Calculated properties

Mg₂CdWO₆ (R3) by r2SCAN → magnetic moment per atom 0.0 μB per atom
BaCu₂O₂ (I4₁/amd) by HSE06 → magnetic moment per atom 0.0 μB per atom
Sc₃MoN₄ (P1̄) by HSE06 → magnetic moment per atom 0.0 μB per atom
Zn4TeSe3 (R3m) by HSE06 → magnetic moment per atom 0.0 μB per atom
GaV₂O₄ (I4₁/amd) by r2SCAN+U → magnetic moment per atom 0.0 μB per atom
BaMn₂O(PO₄)₂ (Pnma) by r2SCAN+U → magnetic moment per atom 0.0 μB per atom
Y₂SiTe (I4₁/amd) by r2SCAN → magnetic moment per atom 0.0 μB per atom
Zr₄WN₄ (I4/m) by r2SCAN → magnetic moment per atom 0.0 μB per atom
Mg₃Al₂S₆ (R3) by r2SCAN+rVV10 → magnetic moment per atom 0.0 μB per atom
ScMgSbTe (P6₃mc) by r2SCAN+rVV10 → magnetic moment per atom 0.0 μB per atom
double perovskite Ba₂MnWO₆ (Fm3̄m) by r2SCAN+U → magnetic moment per atom 0.0 μB per atom
SiS₂ (P2₁/c) by r2SCAN+D4 → magnetic moment per atom 0.0 μB per atom
AsSe2 (C2) by r2SCAN+rVV10 → magnetic moment per atom 0.0 μB per atom
cubic BaSnO₃ by HSE06 → magnetic moment per atom 0.0 μB per atom
La6CoPb2 (Fm-3m) by r2SCAN → magnetic moment per atom 0.0 μB per atom
Cu2Se3 (Fdd2) by HSE06+D3 → magnetic moment per atom 0.0 μB per atom
Sr3CdO4 (Pm-3m) by r2SCAN → magnetic moment per atom 0.0 μB per atom
perovskite PbRuO₃ (Pnma) by r2SCAN → magnetic moment per atom 0.4 μB per atom
AgGaAl₂As₂Te₂ (P4̄m2) by HSE06 → magnetic moment per atom 0.0 μB per atom
Na2WO4 (Fd-3m) by r2SCAN+U → magnetic moment per atom 0.0 μB per atom
β-GaO(OH) by r2SCAN → magnetic moment per atom 0.0 μB per atom
orthorhombic CuS by rev-vdW-DF2 → magnetic moment per atom 0.0 μB per atom
Nb₄O₅ (P4₂/nmc) by r2SCAN → magnetic moment per atom 0.0 μB per atom
Y4NiS3 (P2/c) by r2SCAN → magnetic moment per atom 0.0 μB per atom